* crystalline HfZrN₂ gate on a-HfO₂, with 7 interfacial O atoms per nm²: r2SCAN with HSE06 band edges (remark: a learned potential made the glass; doubtful) p-SBH 3.621 eV